DFT results

## Sn3Si2Ge3 [Cm]
r2SCAN results
volume per atom: 26.5 Å3/atom

## GaS (gallium(II) sulfide) [R-3m], isolated sheet, number of layers: 1
PBE+D3(BJ) results
formation energy: -0.68 eV atom⁻¹